Simulation summary

We ran r2SCAN meta-GGA on Ca4Ti3O10 in Pbca and found that its static dielectric constant ε0 is 197. When SrHgS2 in No. 166 is calculated with HSE06 hybrid DFT, the calculated smallest valence-to-conduction band separation at the same k-point is 3.84 eV.